DFT results

HfNb5C3N3 (P3m1)
functional: r2SCAN meta-GGA
ab-plane electron-phonon resistivity at room temperature: 74.26 μΩ cm
phonon-limited electrical resistivity ρc at room temperature: 66.19 μΩ cm
electron-phonon interaction constant lambda: 0.489
electron mean free path at room temperature: 3.706 nm